At the DFT-r2SCAN level, intermetallic Fe6Pt5Ni [#71] (+1% isotropic strain within the (100) plane) shows a net magnetization of 1.78 μB per atom.

According to DFT-r2SCAN, intermetallic Ru3RhPt2 [#156] has a calculated E_gap of 0.00 eV.

According to DFT-PBEsol, MnGe4S5 [#79] (antiferromagnetic order between adjacent (110) planes) has a volume per atom of 18.6 A^3/atom.

At the r2SCAN0 level, alpha-O [#12] (-4.5% isotropic strain within the (100) plane) shows a largest atomic spin magnetic moment of 0.851 μB.